Simulation summary

wurtzite AlN in P63mc, B on Al's site next to C on N's site, charge +2, spin 1/2, about Cs symmetry, nucleus: N with 4 Al at 1.86 to 1.93 Å, 3.32 Å from the atom with the most spin, mean of 2 alike / r²SCAN on HSE06 geometries (remark: in a test radical the isotropic part was over 25% off the all-electron value) / ¹⁴N isotropic hyperfine coupling constant 4.85 MHz / ¹⁴N anisotropic hyperfine constant b (A∥ = a + 2b) 1.47 MHz